Calculated properties

Y2PBrCl2 (No. 47); PBE (remark: doubtful: it includes the strain energy of another functional's geometry); excess enthalpy over a mechanical mixture of P4/mmm Y2PCl3 and P4/mmm Y2PBr3 1.287 meV/atom